Computed values

Within DFT-r2SCAN, amorphous Sn17.6Zn13.3In8.2O60.9 (remark: a learned potential made the glass) is found to have a static dielectric constant of 16.298.

amorphous Si–La–B–O–N (24.1 at.% Si, 11.1 at.% La, 1.9 at.% B, 53.5 at.% O and 9.4 at.% N) was studied in r2SCAN+rVV10 (remark: a learned potential made the glass), where its high-frequency dielectric constant equals 3.18 and its static dielectric constant equals 10.8.

amorphous indium tin zinc gallium oxide (In0.46Sn0.24Zn0.2Ga0.1O1.52) was studied in r2SCAN+rVV10 (remark: a learned potential made the glass), where its average Z*(Ga) equals 2.96 e, its average Z*(In) equals 3.26 e, its average Z*(O) equals -2.10 e, its average Z*(Sn) equals 4.00 e and its average Z*(Zn) equals 2.12 e.

Within r2SCAN+rVV10, an amorphous solid of 70.5% SiO2, 10.4% CaO, 13.2% Na2O, 5.9% MgO by moles (remark: a learned potential made the glass; this method failed its lab check; its conductivities tend to be low) is found to have a κAF at 100 K of 0.443 W m-1 K-1, a κAF at 150 K of 0.595 W m-1 K-1, a κAF at 200 K of 0.696 W m-1 K-1, a κAF at 250 K of 0.766 W m-1 K-1, a κAF at 400 K of 0.889 W m-1 K-1 and a κAF at 500 K of 0.934 W m-1 K-1.

amorphous Si20.3Ca19.5O60.2 was studied in r2SCAN+rVV10 (remark: a learned potential made the glass), where its high-frequency dielectric constant equals 2.69 and its static dielectric constant equals 8.95.

Within r2SCAN with HSE06's shift, amorphous Ga17.5In15.5Sn5.8O61.2 (remark: a learned potential made the glass) is found to have a refractive index (633 nm) of 2.016.

amorphous SiCN:H (16 at.% Si, 48 at.% C, 22 at.% N and 14 at.% H, mass density 2.307 g cm⁻³) was studied in r2SCAN+rVV10 (remark: a learned potential made the glass; this method failed its lab check; its conductivities tend to be low), where its κAF at 100 K equals 0.404 W m-1 K-1, its κAF at 150 K equals 0.647 W m-1 K-1, its κAF at 200 K equals 0.851 W m-1 K-1, its κAF at 250 K equals 1.02 W m-1 K-1, its κAF at 400 K equals 1.34 W m-1 K-1 and its κAF at 500 K equals 1.46 W m-1 K-1.

Within r2SCAN+rVV10, amorphous In57Ga43 oxide (remark: a learned potential made the glass) is found to have a high-frequency dielectric constant of 4.13 and a static dielectric constant of 14.3.